Simulation summary

## orthorhombic magnesium indium gallium oxide (MgIn₃Ga₂O₈) (space group Imm2)
r2SCAN meta-GGA results
reflectivity at 589 nm: 3.963 %
real part of the complex refractive index at 589 nm: 1.185
589 nm extinction coefficient: 0.402
real part of the complex refractive index at 193 nm: 2.074
193 nm extinction coefficient: 0.611

## Au3Ag (space group Pmm2), neutral Au-on-Ag antisite, 32-atom cell
DFT (PBEsol) results
reflectivity at 589 nm: 68.18 %
real part of the complex refractive index at 589 nm: 1.176
589 nm extinction coefficient: 3.170
real part of the complex refractive index at 193 nm: 1.459
193 nm extinction coefficient: 1.323